| compound | symmetry | system | method | remark | net spin moment of the cell [μB] | largest spin moment on one atom [μB] |
|---|---|---|---|---|---|---|
| K2NaGaI4 | P2/m | neutral Ga-on-I antisite (next to 2 Ga, 3 K and 1 Na), 32-atom cell | GGA-PBEsol | - | 2 | 0.433 |
| Sr2LuNbO6 | P21/c | neutral Lu vacancy, 40-atom cell | r2SCAN+D3(BJ)-ATM | - | 3 | 0.515 |
| MgVO₃ | Cmcm, #63 | Sb_Mg defect, Sb doping level: 12.5% | GGA-PBEsol | - | 9 | 0.922 |
| HfAsO₄F | C2/m, #12 | V_F⁰ defect, 28-atom simulation cell | GGA-PBEsol | - | 1 | 0.175 |
| FrRb₃Te₂ | P4̄m2, #115 | V_Rb⁰ defect (site 1 of 3), 24-atom simulation cell | LDA | doubtful: the moment doesn't fit the electron count, so bands are partly filled on this k-mesh | 0.751 | 0.065 |
| triclinic BiTaO₄ | - | Rh_Ta defect (site 1 of 2), 1 out of 4 | GGA-PBEsol | doubtful: the moment doesn't fit the electron count, so bands are partly filled on this k-mesh | 1.834 | 0.612 |
| Pb2FeNbO6 | Amm2 | neutral O interstitial, 30-atom cell | HISS | not the ground state | 13.77 | 3.980 |
| FeRh₂S₄ | I4₁/amd, #141 | Br_S defect, 1 out of 16 | HSE | - | 15 | 3.092 |
| ordered In₀.₅Ga₀.₅S₀.₇₅Se₀.₂₅ | R3m, #160 | V_In⁰ defect (site 2 of 2), 32-atom simulation cell | r2SCAN+D3(BJ) | doubtful: the moment doesn't fit the electron count, so bands are partly filled on this k-mesh | 0.783 | 0.191 |
| wurtzite CdSe | P6₃mc, #186 | Ti_Cd defect, Ti doping level: 25% | LDA | - | 1.959 | 1.956 |
| In6Ga2PtO8 | Fm-3m | Pb substituting for In, 1 in 12 | MS0 | doubtful | 0.459 | 0.079 |
| SiO₂ | P2₁2₁2₁, #19 | Pt_Si defect (site 1 of 2), Pt doping level: 6.25% | r²SCAN | - | 2 | 0.791 |